Computed values

Task: estimate the PBEsol ΔSCF on r2SCAN+rVV10 geometries result for a surface Zr atom (bonded to 6 O, and to N of the adsorbate; 1.5 Å below the adsorbate-free surface's top heavy atom) beside the adsorbed product of the step O-Hf(NEtMe)3* + H2O → O-Hf(NEtMe)2(OH)* + HNEtMe (earlier: Hf(NEtMe)4 binds at O-H and loses NEtMe as HNEtMe) on hydroxylated monoclinic ZrO2 (-111) facet with 4.5 μ-OH groups per nm² (surface concentration Γ = 0.75 nm⁻²) (remark: its lab check passed, but had no case like this; the product may have lower forms; less sure for a transition metal in a compound).
Answer: core-level Zr 3d5/2 binding-energy shift (relative to the substrate's own line) -0.07 eV